{"formula": "V3O5", "sg": "P-1", "case": "neutral O vacancy, site 2i at 0.27 0.83 0.55, O-rich", "xc": "r2SCAN+U", "E_f [eV]": 5.11}
{"formula": "orthorhombic Li2Mg2(SO4)3", "sg": "Pbcn", "case": "nitrogen at the oxygen position, 8d site (0.18, 0.17, 0.74)", "xc": "r2SCAN with HSE06 band edges", "zero-phonon line for electron capture in charge state 0 [eV]": 4.72, "relaxation energy for electron capture in charge state 0 [eV]": 1.61, "average phonon energy for electron capture in charge state 0 [meV]": 96, "lower bound on the Huang–Rhys factor S for electron capture in charge state 0": 16.7, "classical NMP barrier (e⁻ capture, initial charge state 0) [eV]": 1.50, "emission peak energy for radiative electron capture in charge state 0 [eV]": 3.11}
{"formula": "Cu2CoSiS4", "sg": "I-42m", "xc": "DFT-r2SCAN", "formation energy [eV per atom]": -0.56}
{"formula": "monoclinic HfO2", "sg": "P21/c", "case": "Si on Hf's site next to Sr on Hf's site", "xc": "DFT-HSE06", "remark": "the host may rearrange around Si_Hf–Sr_Hf(0); the host may rearrange around Sr_Hf(0)", "binding energy of the complex (neutral defects, > 0 is attractive) [eV]": 1.82}
{"formula": "orthorhombic ZrMoSi", "sg": "Pnma", "case": "Mo/Zr site exchange, charge: 0", "xc": "DFT-r2SCAN", "antisite pair formation energy (nearby sites) [eV]": 1.62}
{"formula": "monoclinic LuY3O6", "sg": "C2", "case": "interstitial hydrogen, optimal growth conditions for forming the defect", "xc": "r2SCAN with HSE06 band edges", "formation energy in the +1 charge state with the Fermi level at the valence band maximum [eV]": -1.89, "formation energy in the -1 charge state with the Fermi level at the valence band maximum [eV]": 4.75}
{"formula": "wurtzite zinc(II) oxide", "case": "interstitial chromium (Cr_i) diffusion, 3+ charge state, unpaired electrons: 3", "xc": "DFT-r2SCAN", "remark": "this method missed its lab check", "E_m in the (0 0 1) plane [eV]": 1.25}
{"formula": "monoclinic Sr2ZnTeO6", "sg": "C2/m", "case": "(001) surface plane, half a layer of Zn termination above O, from the bulk band edges", "xc": "DFT-r2SCAN", "ionization potential (IP) [eV]": 5.34}
{"formula": "tetragonal CuAl3As2Se2", "sg": "P-4m2", "case": "arsenic vacancy defect", "xc": "r2SCAN with HSE06 band edges", "remark": "further charges may be stable", "N_unpaired (q = +1)": 0.00, "N_unpaired (q = -1)": 0.00, "N_unpaired (q = -2)": 1}
{"formula": "monoclinic C6H8Cl2CuN2", "sg": "C2/m", "case": "(100) surface plane, H2Cl termination above 2 H, from the bulk band edges", "xc": "DFT-HSE06", "E_vac − E_CBM [eV]": 3.97}
{"formula": "alpha-lead(IV) oxide", "case": "fluorine at the oxygen position, in equilibrium with the host's decomposition products", "xc": "r2SCAN with HSE06 band edges", "remark": "further charges may be stable; Its formation energy is below zero at every Fermi level, so either the crystal takes up this defect in bulk, or a competing phase that would limit it isn't listed", "formation energy in the +1 charge state with the Fermi level at the valence band maximum [eV]": -1.54}
{"formula": "keatite (SiO2)", "sg": "P43212", "case": "(100) surface, ending in O over Si and O", "xc": "DFT-r2SCAN", "perpendicular relaxation of the outermost oxygen atoms away from the slab's central plane [Å]": -0.09}
{"formula": "orthorhombic Ba3Rh", "sg": "Cmcm", "xc": "r2SCAN+rVV10", "magnetic moment per atom [μB/atom]": 0.04}
{"formula": "cubic Sr6TiO8", "sg": "Fm-3m", "case": "cobalt at the titanium position", "xc": "r2SCAN with HSE06 band edges", "remark": "further charges may be stable", "E(+2/+1) - E_VBM [eV]": 0.50, "E_CBM - E(+2/+1) [eV]": 4.25, "E(+1/0) - E_VBM [eV]": 1.25, "E_CBM - E(+1/0) [eV]": 3.50, "E(0/-1) - E_VBM [eV]": 1.96, "E_CBM - E(0/-1) [eV]": 2.79}
{"formula": "β-zinc oxalate", "case": "(001) surface plane, O termination above O and C, from the bulk band edges", "xc": "DFT-r2SCAN", "E_vac − E_CBM [eV]": 4.10}
{"formula": "orthorhombic SrMg4Ga2", "sg": "Cmmm", "case": "(010) surface plane, half a layer of Sr termination above Ga", "xc": "DFT-r2SCAN", "average surface stress (f_xx + f_yy)/2 (positive in tension) [N/m]": -0.8}
{"formula": "monoclinic Cu2In2SeS3", "sg": "C2", "case": "magnesium at the copper position, optimal growth conditions for forming the defect", "xc": "r2SCAN with HSE06 band edges", "formation energy in the +1 charge state with the Fermi level at the valence band maximum [eV]": -0.35, "formation energy in the 0 charge state with the Fermi level at the valence band maximum [eV]": 0.73}
{"formula": "orthorhombic Ba4B2ON4", "sg": "Cmce", "case": "carbon at the oxygen position", "xc": "r2SCAN with HSE06 band edges", "free-to-bound emission linewidth at room temperature (electron capture in charge state +1) [eV]": 0.46}
{"formula": "orthorhombic TlCuThSe3", "sg": "Cmcm", "case": "thallium vacancy defect", "xc": "DFT-HSE06", "E(0/-1) - E_VBM [eV]": 0.03, "E_CBM - E(0/-1) [eV]": 2.23}
{"formula": "monoclinic IGZO (InGaZnO4)", "sg": "P2/m", "case": "pair made of fluorine at the oxygen position and tungsten at the indium position, compositionally ordered alloy", "xc": "DFT-HSE06", "remark": "shallow levels aren't counted", "most negative thermodynamically stable charge state [e]": 2}
{"formula": "orthorhombic TaW3", "sg": "Immm", "case": "(101) surface plane, half a layer of W termination above W and Ta", "xc": "DFT-r2SCAN", "surface formation energy [J/m2]": 3.92}
{"formula": "beta′-molybdenum(VI) oxide", "xc": "DFT-r2SCAN", "first-neighbor distance r(Mo–O) [Å]": 1.72}
{"formula": "zinc-blende gallium(III) arsenide", "case": "gallium-vacancy-assisted migration of gallium-site beryllium, 4- charge state", "xc": "RPA+ on r2SCAN's orbitals", "remark": "The guest and the vacancy have formal charges of one sign, so they may repel, and be kept together only by the definition; this method missed its lab check", "migration barrier in all three dimensions [eV]": 2.04}
{"formula": "orthorhombic BaPtAuAl5", "sg": "Imm2", "case": "(001) surface plane, half a layer of BaAl termination above 2 Al and Pt", "xc": "DFT-r2SCAN", "work function [eV]": 3.14}
{"formula": "chalcopyrite zinc tin phosphide", "xc": "DFT-r2SCAN", "theoretical lowest direct bandgap including spin-orbit interaction [eV]": 1.23, "lab value": "band gap 1.66 eV"}
{"formula": "D023-ZrGa3", "case": "neutral zirconium vacancy defect, zirconium-rich environment", "xc": "DFT-r2SCAN", "defect formation energy without geometry optimisation [eV]": 2.99, "ΔM_tot [μB]": 0.0}
{"formula": "CaCN2", "sg": "R-3m", "case": "self-trapped electron", "xc": "DFT-r2SCAN", "E_trap [eV]": 0.50, "trap level below the conduction band edge [eV]": 2.81, "structural distortion energy ΔE_dist [eV]": 2.31, "migration barrier [eV]": 0.50}
{"formula": "tetragonal lanthanum copper oxysulfide (LaCuOS)", "sg": "P4/nmm", "case": "(101) surface plane, S termination above CuO", "xc": "DFT-r2SCAN", "offset of occupied surface levels above the VB edge [eV]": 0.11, "average surface stress (f_xx + f_yy)/2 (positive in tension) [N/m]": 0.9}
{"formula": "In2SnSe", "sg": "I-42d", "case": "(101) surface, ending in half a plane of In over Se, In and Sn", "xc": "r2SCAN+rVV10", "average surface stress (f_xx + f_yy)/2 (positive in tension) [N/m]": 0.9}
{"formula": "orthorhombic Ba2CaF6", "sg": "Immm", "case": "(013) surface plane, F termination above 2 F, from the bulk band edges", "xc": "DFT-HSE06", "ionization potential (IP) [eV]": 8.84}
{"formula": "2H-aluminum nitride", "case": "pair made of gallium at the aluminum position and yttrium at the aluminum position", "xc": "DFT-HSE06", "E(+1/0) - E_VBM [eV]": 0.14, "E_CBM - E(+1/0) [eV]": 5.46}
{"formula": "RhF3", "sg": "R-3c", "case": "S on F's site, in the growth that favours it most", "xc": "r2SCAN with HSE06 band edges", "formation energy for E_F in the middle of the band gap [eV]": 1.23}